{"compound": "WSi(1 0 0)", "space_group": "P4/nmm, no. 129", "system": "11.0 Å thick", "method": "rev-vdW-DF2", "theoretical band gap [eV]": 0.00}
{"compound": "Ni5As", "space_group": "C2/m, no. 12", "method": "LDA (VWN)", "theoretical band gap [eV]": 0.00}